Computed values

monoclinic BiSb3Se2Te4 in No. 8, (010) surface plane, 6.3 Å film / PBEsol / electron affinity (EA) 4.57 eV
In, (111) film, about 8 Å thick, with Nb for the outermost In / r²SCAN / WF 4.01 eV
monoclinic PbNiI4 in No. 12 / rev-vdW-DF2 (remark: doubtful) / harmonic average of the effective mass of holes over crystal directions 0.746 m₀
bcc rubidium, V(Rb)^× defect, 32-atom cell / WC / DOS within ~0.4 eV of E_F 0.657 states/eV per atom
monoclinic ordered Ga0.25Al0.75As in No. 6 / r²SCAN / atomic volume 22.8 Å³/atom
dhcp aluminum, V(Al)^× defect (site 2 of 2), 36-atom cell, from the pure elements / r²SCAN (remark: doubtful) / ΔE_f 0.90 eV
MgZnCd6S3Se5 in Cm / r²SCAN / CBM effective mass 0.13 m₀
cubic strontium disilicide in No. 213, (001) surface plane, 9.7 Å film / SevenNet-0 (machine-learned potential) / γ_surf 0.47 J/m²